First-principles data

r²SCAN predicts that InGaTe₂ [Pbca, orthorhombic] has a volume of 34.7 Å³/atom.